DFT results

r²SCAN on HSE06 geometries gives a substitutional Tc impurity at the Hf site in monoclinic HfO2 (charge +2, spin 1/2, about C1 symmetry, nucleus: Tc with 7 O at 1.82 to 2.27 Å, part of the defect and with the most spin) (remark: not checked against measurements) an e²qQ/h of ⁹⁹Tc of 59.2 MHz.